Calculated properties

A C atom (in CH3Ga; bonded to 3 H and Ga) of reacted GaMe3 (split into CH3Ga (on Mo) and 2 × CH3 (on Mo)) on Mo(110) (clean surface) (areal coverage of 0.89 per square nanometer) was studied in PBEsol ΔSCF on r²SCAN+rVV10 geometries (remark: not checked against measurements; other products may be lower), where its core-level C 1s binding-energy shift (relative to C bonded to 3 H and Ga in gaseous GaMe3, after adding the adsorbate-free surface's work function) equals -1.22 eV.
Within r²SCAN+rVV10, a surface Ir atom (bonded to H and 9 Ir, and to Si of the adsorbate; 0.2 Å above the adsorbate-free surface's top heavy atom) beside reacted SiH(NMe2)3 (split into C6H18N3Si (on Ir) and H (on Ir)) on Ir(111) (clean surface) (areal coverage of 0.98 per square nanometer) (remark: other products may be lower) is found to have a bond length Ir-H of 1.79 Å, a shortest bond length Ir-Ir of 2.74 Å, a longest bond length Ir-Ir of 2.83 Å and a bond length Ir-Si (to the adsorbate) of 2.31 Å.